Computed values

Crystal, System, Functional, Remark, Half the slab's total excess 2D stress along the 5.44 Å lattice vector (tensile positive) [N/m], Excess stress per surface transverse to the 5.44 Å cell edge (positive values tensile) [N/m], Unsigned excess shear stress τ per film face along the cell's 5.44 Å side [N/m]
free-standing brookite TiO₂ nanosheet with (001) faces and 2 cation layers, "hkl relative to a 9.2 Å × 5.4 Å × 5.1 Å cell, unpassivated", r2SCAN+rVV10, "not checked against measurements; the film left that phase as it relaxed, and what it became depends on the search", -1.22, -0.70, 0.01